DFT results

scalar-relativistic r2SCAN gives an isolated system of one neutral calcium atom and one neutral osmium atom (lowest electronic state found, classical scattering by the repulsive part of the potential, by centre-of-mass energy) (remark: not checked against measurements) a σ<sub>m</sub> at 100 eV of 4.06 Å², a σ<sub>m</sub> at 300 eV of 2.63 Å², a σ<sub>m</sub> at 1000 eV of 1.48 Å² and a σ<sub>m</sub> at 3000 eV of 0.781 Å².

scalar-relativistic CCSD(T) predicts that an isolated system of one neutral neon atom and one neutral platinum atom (lowest electronic state found, classical scattering by the repulsive part of the potential, by centre-of-mass energy) (remark: not checked against measurements) has a σ<sub>m</sub> at 100 eV of 3.41 Å², a σ<sub>m</sub> at 300 eV of 2.09 Å², a σ<sub>m</sub> at 1000 eV of 1.08 Å² and a σ<sub>m</sub> at 3000 eV of 0.539 Å².

scalar-relativistic LDA predicts that an isolated system of one neutral ruthenium atom and one neutral barium atom (lowest electronic state found, classical scattering by the repulsive part of the potential, by centre-of-mass energy) (remark: not checked against measurements) has a σ<sub>m</sub> at 100 eV of 5.07 Å², a σ<sub>m</sub> at 300 eV of 3.44 Å², a σ<sub>m</sub> at 1000 eV of 1.97 Å² and a σ<sub>m</sub> at 3000 eV of 1.07 Å².

scalar-relativistic LDA predicts that an isolated system of one neutral hydrogen atom and one neutral osmium atom (lowest electronic state found, classical scattering by the repulsive part of the potential, by centre-of-mass energy) (remark: not checked against measurements) has a σ<sub>m</sub> at 100 eV of 1.17 Å², a σ<sub>m</sub> at 300 eV of 0.588 Å², a σ<sub>m</sub> at 1000 eV of 0.229 Å² and a σ<sub>m</sub> at 3000 eV of 0.0847 Å².